Calculated properties

TaW3S7Te in P3m1, trigonal, Se replacing S (SeS) (site 3 of 7), 1 in every 28 substituted | r²SCAN | density of states within about 0.4 eV of the Fermi level 0.204 states/eV per atom
Ca3Al2Si2 in C2/m, monoclinic | r²SCAN | density of states within about 0.4 eV of the Fermi level 0.279 states/eV per atom